Simulation summary

formula, symmetry, case, method, result
ordered In0.25Al0.75Se, No. 186, at 4.5 GPa, rVV10, lowest optical phonon frequency at Γ (imaginary shown as negative) 19.41 cm-1
Cs6OTe2, Fm-3m, -, r²SCAN, lowest optical phonon frequency at Γ (imaginary shown as negative) 22.79 cm-1; directionally averaged lattice thermal conductivity κL at 300 K 0.384 W m⁻¹ K⁻¹; average lattice thermal conductivity of the isotopically pure crystal at 300 K 0.385 W m⁻¹ K⁻¹